With DFT-HSE06, we obtain for Y6C3Se2S (C2/m, no. 12) (+1.5% biaxial strain parallel to (001), zero out-of-plane strain) a calculated band gap of 0.52 eV.

Calculations on GaIn2AlO6 (P-6m2, no. 187) (fixed ScIn2GaO6 cell) with HSE06+BSE yield a refractive index at 589 nm with excitons of 2.161.